formula, space group, system, theory, remark, result, experimental value
Zr₃ScAu₄, "I4mm, No. 107", -, revTPSS, -, calculated energy gap 0.00 eV, -
NaBaLaI₆, "P3, No. 143", -, hybrid DFT (HSE06), -, min. optical phonon freq. at Γ (imag. as negative) 42.77 cm-1, -
MgAg₂SiTe₄, "I4̄, No. 82", -, DFT (PBEsol), -, formation energy from the elements -0.22 eV/atom, -
NaMgCuF₆, "P312, No. 149", -, DFT (r2SCAN), -, mean atomic volume 12.2 Å^3/atom, -
ordered Al₀.₅In₀.₂₅Ga₀.₂₅, "P4/mmm, No. 123", -, DFT (r2SCAN), -, formation energy from the elements 0.16 eV/atom, -
Zn3Cu, P63/mmc, -, DFT (PBEsol), -, average DOS within approximately ±0.2 eV of the Fermi level 0.244 states/eV per atom, -
AuZn2Al, I-4m2, -, TM, -, mean atomic volume 15.0 Å^3/atom, -
V₄Al₃, "I4/mmm, No. 139", -, DFT (LDA), -, average DOS within approximately ±0.2 eV of the Fermi level 0.628 states/eV per atom, -
NbRh₂Zn, "I4/mmm, No. 139", -, hybrid DFT (HSE06), -, elastic stiffness coefficient c13 199.3 GPa; elastic stiffness coefficient c33 320.6 GPa; elastic stiffness coefficient c44 113.9 GPa; Poisson's ratio (Hill) 0.326; polycrystalline longitudinal sound velocity 5.790 km/s; transverse sound velocity vt of the polycrystalline aggregate 2.939 km/s, -
ordered In₀.₂₅Ga₀.₇₅P₀.₇₅Sb₀.₂₅, "P3m1, No. 156", -, DFT (r2SCAN), -, mean atomic volume 23.7 Å^3/atom, -
Cd2SeTe, R3m, -, PBEsol0, -, calculated energy gap 1.56 eV, -
In3GaP3Sb, R3m, +3% uniaxial strain along [1-100], DFT (PBEsol), without LO-TO splitting, top zone-centre optical mode 343 cm-1, -
La4Se5S, P-1, -, PET-MAD-S 1.6 (machine-learned potential), -, formation energy from the elements -2.27 eV/atom, -
ordered Mg₀.₅Cd₀.₅S₀.₇₅Te₀.₂₅, "Cmmm, No. 65", -, PBEsol+D3(BJ), -, formation energy from the elements -0.90 eV/atom, -
MnTe, "Cmc2₁, No. 36", -, optB88-vdW+U, -, calculated energy gap 2.18 eV, "MnTe (NiAs type, P63/mmc): band gap 1.3 eV"
ordered MgCd₁.₅Zn₀.₅Sc, "P4̄m2, No. 115", -, DFT (PBEsol), -, mean atomic volume 19.6 Å^3/atom, -
BaMgIn3, I-4m2, +1% biaxial strain in the (001) plane, hybrid DFT (HSE06), -, mean atomic volume 30.0 Å^3/atom, -
H₆O₂ICl, "R3m, No. 160", "biaxial ε∥ = -2%, (0001) plane", optB88-vdW, doubtful: it relaxed to a cell whose proportions differ from the given one's by over 8%, strain-induced change in total energy 0.921 meV per atom; average in-plane stress (σxx + σyy)/2 (tensile > 0) -0.551 GPa, -
AlIr₂Sn₂, "P3̄m1, No. 164", -, DFT (r2SCAN), -, room-temperature resistivity 12.6 μΩ-cm, -
CdLa2VO6, R-3, -, DFT (r2SCAN), -, min. optical phonon freq. at Γ (imag. as negative) -136.6 cm-1, -
Pb₃SnO₆, "R3̄, No. 148", "+2% strain along the [112̄0] axis, no transverse cell relaxation", DFT (PBEsol), without LO-TO splitting, top zone-centre optical mode 611 cm-1, -
Pb₃SnSe₄, "R3̄m, No. 166", "biaxial ε∥ = -3%, (0001) plane", hybrid DFT (HSE06), -, mean atomic volume 28.0 Å^3/atom, -
MgCdO2, R3m, +2.4% biaxial strain in the (0001) plane, DFT (PBEsol), -, strain-induced change in total energy 7.696 meV per atom; average in-plane stress (σxx + σyy)/2 (tensile > 0) 3.748 GPa, -
LiCdSeI, "R3m, No. 160", -, r²SCAN-L, -, formation energy from the elements -1.05 eV/atom, -